HSE06 ΔSCF on r2SCAN geometries gives an O atom (neighbours Ga at 1.86 Å (which has 4 O), Zn at 2.01 Å (3 O), Zn at 2.04 Å (4 O), In at 2.56 Å (6 O); 2.45 Å from the defect) at an O vacancy (charge +2; the missing O was bonded to 2 Ga and 2 Zn; nearest metals Zn at 2.1 Å, Ga at 2.3 Å, Ga at 2.4 Å, Zn at 2.4 Å and Ga at 2.9 Å) in low-density non-crystalline InGaZnO4 (mass density 5.53 g/cm³) (remark: not checked against measurements; a learned potential made the glass; without the cell's charged background, about 0.2 eV higher per unit of positive charge) an oxygen 1s core-level binding energy minus its mean value in the film without defects of 0.03 eV.
HSE06 ΔSCF on r2SCAN geometries gives Au on Si's site in alpha-quartz SiO2 [P3221] (charge -3, atom: O with 1 Si at 1.60 Å and 1 Au at 2.04 Å, 2.0 Å from the defect) (remark: such values missed their lab check) an O 1s core-level binding energy shift from the defect-free crystal of -5.03 eV.